Q: What does HSE06@PBE give for a neutral As_Al center (next to 2 As and 2 Sb) in Al3As2Sb (Imm2) (supercell size: 30 atoms)?
A: The theoretical HOMO-LUMO energy gap ΔEHL is 0.638 eV.